Simulation summary

The band of the twist of NH2 bonded to two Si (mixed with the Mo-N stretch of N bonded to Mo and Si; the higher in wavenumber of 2 such; one mode per cell) at the reacting site after the step N-MoF5* + NH3 → N-MoF4(NH2)* + HF (earlier: MoF6 binds at N-H and loses F as HF; one surface proton had also moved) on β-Si3N4(0001) with 6.0 NH2 and 6.0 NH per nm² (1.5 nm² cell) was studied in rev-vdW-DF2 (remark: not checked against measurements; the product may have lower forms), where its absolute IR intensity A per cell (E-field perpendicular to the surface) equals 15 km/mol.